Mg3PtZn3Ge2 [P-62m] / r2SCAN meta-GGA / resistivity from phonons at 300 K (in the basal plane) 17.59 μΩ cm / resistivity from phonons at 300 K (along c) 10.06 μΩ cm / electron-phonon coupling constant λ 0.385 / electrons' mean free path at 300 K 12.01 nm
Sc4N2SbTe [P-6m2] / r2SCAN meta-GGA / resistivity from phonons at 300 K (in the basal plane) 59.69 μΩ cm / electron-phonon coupling constant λ 1.272 / electrons' mean free path at 300 K 2.009 nm
YCdSi [P-62m] / DFT (PBEsol) / resistivity from phonons at 300 K (in the basal plane) 90.55 μΩ cm / resistivity from phonons at 300 K (along c) 75.70 μΩ cm / electron-phonon coupling constant λ 0.676 / electrons' mean free path at 300 K 2.473 nm
BaZn2Ge2 [I4/mmm] / r2SCAN meta-GGA / resistivity from phonons at 300 K (in the basal plane) 34.53 μΩ cm / resistivity from phonons at 300 K (along c) 58.57 μΩ cm / electron-phonon coupling constant λ 0.364 / electrons' mean free path at 300 K 9.455 nm
CoPd2Si6 [P-3m1], keeping the CoNi2Si6 lattice / DFT (PBEsol) / resistivity from phonons at 300 K (in the basal plane) 10.88 μΩ cm / resistivity from phonons at 300 K (along c) 15.35 μΩ cm / electron-phonon coupling constant λ 0.255 / electrons' mean free path at 300 K 18.42 nm
BaAuP [P63/mmc] / DFT (PBEsol) (remark: doubtful) / resistivity from phonons at 300 K (in the basal plane) 51.76 μΩ cm / resistivity from phonons at 300 K (along c) 132.1 μΩ cm / electron-phonon coupling constant λ 0.152 / electrons' mean free path at 300 K 12.74 nm
Ti4InSiN2 [P-6m2] / r2SCAN meta-GGA / resistivity from phonons at 300 K (in the basal plane) 30.84 μΩ cm / resistivity from phonons at 300 K (along c) 78.06 μΩ cm / electron-phonon coupling constant λ 0.604 / electrons' mean free path at 300 K 4.096 nm
HfAlSi [P-62m] / r2SCAN meta-GGA / resistivity from phonons at 300 K (in the basal plane) 60.41 μΩ cm / resistivity from phonons at 300 K (along c) 53.86 μΩ cm / electron-phonon coupling constant λ 0.863 / electrons' mean free path at 300 K 3.828 nm